Computed values

Calculations on an O atom (bonded to 2 Si at 1.62 Å with an angle of 128°; 2.5 Å from the defect's centre; 3.6 Å into the amorphous SiO2 from the interface) at interstitial H (charge 0; spin moment 1 μB; 1.8 Å into the amorphous SiO2 from the interface) in a stack of SiO2 on the (001) surface of Si0.5Ge0.5 constrained in plane to the silicon lattice with PBEsol ΔSCF on HSE06 geometries (remark: atoms' shifts narrowly missed their lab check; one small model of the interface; the alloy is an ordered stand-in; the mean of any spin-split line) yield a ΔBE(O 1s) vs. the interior mean of defect-free amorphous SiO2 of -0.43 eV.

Calculations on La on Hf's site next to Ta on Hf's site in HfZrO4 [Pc] (polar orthorhombic phase, Hf and Zr in alternate (001) planes, charge -2, atom: O with 1 Ta at 2.06 Å, 2 Zr at 2.09 to 2.33 Å, 1 La at 2.29 Å and 2 O at 2.36 to 2.40 Å, 2.1 Å from the defect) with r2SCAN ΔSCF (remark: such values missed their lab check; the ground state's spin is unsure) yield an O 1s XPS chemical shift vs. the equivalent site in the defect-free crystal of -0.21 eV, an O 1s XPS chemical shift vs. the mean of all oxygen sites in the defect-free crystal of -0.43 eV, an O 1s initial-state CLS vs. the equivalent site in defect-free bulk of -0.04 eV and a core-hole screening component of the oxygen 1s XPS chemical shift vs. the same crystallographic site in the defect-free crystal of -0.17 eV.